gaseous BCl2(iPr-amd) (name: dichloro(N,N'-diisopropylacetamidinato)borane) was studied in binary-encounter-Bethe (BEB) theory on G0W0 levels//ωB97X-D3(BJ) (remark: not checked against measurements), where its ionization rate constant Kiz for Maxwellian electrons at Te = 2 eV equals 8.1e-16 m³/s, its ionization rate constant Kiz for Maxwellian electrons at Te = 3 eV equals 6.8e-15 m³/s, its ionization rate constant Kiz for Maxwellian electrons at Te = 5 eV equals 4.6e-14 m³/s and its ionization rate constant Kiz for Maxwellian electrons at Te = 10 eV equals 2.4e-13 m³/s.